[the Bethe-Salpeter equation (on r²SCAN's bands, from G0W0's gap)] monoclinic Na2(BF4)(BH4) in C2, #5: calculated optical gap (first bright exciton, based on the G₀W₀ band gap) = 8.88 eV
[the Bethe-Salpeter equation (on r²SCAN's bands, from G0W0's gap)] tetragonal Ba2InO3Cl in P4/nmm, #129: calculated optical gap (first bright exciton, based on the G₀W₀ band gap) = 4.27 eV
[the Bethe-Salpeter equation (on r²SCAN's bands, from G0W0's gap)] cristobalite-like BPO4, gap: G0W0: calculated optical gap (first bright exciton, based on the G₀W₀ band gap) = 10.81 eV
[the Bethe-Salpeter equation (on r²SCAN's bands, from G0W0's gap)] orthorhombic Be(OH)F in Pna21, #33, gap: G0W0: calculated optical gap (first bright exciton, based on the G₀W₀ band gap) = 9.68 eV
[the Bethe-Salpeter equation (on r²SCAN's bands, from G0W0's gap)] monoclinic NaLiBe2F6 in C2/c, #15, gap: G0W0: calculated optical gap (first bright exciton, based on the G₀W₀ band gap) = 11.46 eV
[the Bethe-Salpeter equation (on r²SCAN's bands, from G0W0's gap)] monoclinic VSbO4 in C2/c, #15, gap: G0W0: calculated optical gap (first bright exciton, based on the G₀W₀ band gap) = 2.87 eV
[the Bethe-Salpeter equation (on r²SCAN's bands, from G0W0's gap)] dolomite-type BaTi(BO3)2, gap: G0W0: calculated optical gap (first bright exciton, based on the G₀W₀ band gap) = 4.32 eV
[the Bethe-Salpeter equation (on r²SCAN's bands, from G0W0's gap)] triclinic Sr(HF)2(HF2)F in P1, #1, gap: G0W0: calculated optical gap (first bright exciton, based on the G₀W₀ band gap) = 10.59 eV